| Formula | Symmetry | System | Functional | Remark | Result |
|---|---|---|---|---|---|
| Ru diffusion along the coincidence interface of Cu(111) with N-terminated WC-type TaN(0001) | - | matched at 4:3 surface cells, rotated by 30°, TaN strained by -0.6% and -0.6% | DFT-PBEsol | the same calculation in r2SCAN missed its lab check; an idealized interface | energy of Ru in the substitutional position above its ground-state configuration there 0.00 eV; energy of the Ru_Cu–V_Cu pair relative to the most stable Ru state there 0.42 eV |
| ZnO (space group P63mc) doped with 2.6×10²¹ cm⁻³ Bi (6.25% of the Zn sublattice) | - | periodic array of neutral dopants, at the undoped r2SCAN lattice, no spin-orbit coupling | DFT-r2SCAN | the same calculation in HSE06 missed its lab check; the mass is rough, as the band is strongly mixed | m*$_{opt}$ (electrons) 0.736 m_e; intraband plasma frequency 2.23 eV |
| amorphous Ga-Zn-O with Ga:Zn = 2:1 | - | Ga atom (bonded to 4 O; 3.79 Å from the defect) at an O vacancy with one H 2.2 Å away (charge -1; as H on metal; the missing O was bonded to 2 Ga and 1 Zn; the metals nearest to the vacant site are Ga at 1.2 Å, Zn at 1.9 Å, Ga at 2.4 Å, Ga at 2.7 Å and Zn at 3.1 Å) | HSE06 on r²SCAN geometries | such values missed their lab check; a learned potential made the glass; metals trap two of the electrons | ⁷¹Ga quadrupole coupling C_Q (eQV_zz/h) 20.2 MHz |
| clean Si-Co-Si trilayer-terminated CoSi$_2$(111) | - | surface Si atom (bonded to 3 Co and Si, and to O of the adsorbate; 0.6 Å above the adsorbate-free surface's top heavy atom) beside intact adsorbed RuO4, coverage 0.91 per nm² | PBEsol ΔSCF on r²SCAN+rVV10 geometries | its lab check passed, but had no case like this; partly dissociated, with a bond stretched by over 18%; may be in another magnetic state; at best metastable, as a reacted form is lower; a bond of the surface opens | Si 2p3/2 core-level binding energy (CLBE, Fermi-level reference, aligned to one measured peak) 99.31 eV; XPS chemical shift of Si 2p3/2 from the substrate component -0.26 eV |
| the reaction RhCl(CO)2* → Rh(CO)2* + Cl* on Rh(211) precovered with 3.7 Si per nm² | - | 1.07 nm² cell | r²SCAN+rVV10//rev-vdW-DF2 | the same calculation in rev-vdW-DF2 missed its lab check on clean surfaces' barriers; no saddle, as the path falls straight to the products; the slab's lower magnetic state isn't used; the top lies below the separated reactants or products | highest energy on the proposed pathway, relative to the vapour-phase reactant -5.16 eV |
| fluorinated monoclinic HfO$_2$(001) surface with 7.6 bridging F atoms per nm² | - | Cl atom (in ClF2; bonded to 2 F, and to O of the surface) of reacted ClF3 (split into ClF2 (on O) and F (on Hf)), coverage 0.95 per nm² | r²SCAN on r²SCAN+rVV10 geometries | one of several forms of this termination; the surface is metastable, as it has a lower form; other products may be lower; less sure, as electrons probably drifted into a level that the hole pulls down | net Bader charge of the core-ionized chlorine atom, core-hole charge included 1.21 e; Bader electron gain ΔN of the adsorbate in response to core ionization (overestimates the transferred charge) 0.47 |
| diamond cubic Si | Fd-3m | Pt on Si's site next to S on Si's site, net spin 0 μB at charge +2 and 1 μB at charge +1 | DFT-HSE06 | such barriers missed their lab check, and real ones can be far lower | electron capture barrier from Marcus theory (initial charge state +2) 1.11 eV; classical hole capture barrier at charge +1 from the configuration coordinate diagram 0.06 eV; Marcus barrier for hole capture in charge state +1 0.06 eV |
| h-BN monolayer (free-standing) with a four-atom hole from one N and its three neighbours, 6 rim atoms each holding one H, plus one Cl atom | - | where it lands | HSE06-D3(BJ) on r²SCAN+rVV10 geometries | - | total magnetic moment 1 Bohr magnetons; calculated band gap at Γ for a periodic sheet of 74 atoms 1.23 eV |